Computed values

a Dy3U2Ru4(2 0 -1) slab (C2/m) was studied in DFT (r2SCAN), where its workfunction equals 2.88 eV.
a V5SiC2(1 2 1) slab (Immm) was studied in DFT (r2SCAN), where its workfunction equals 4.13 eV.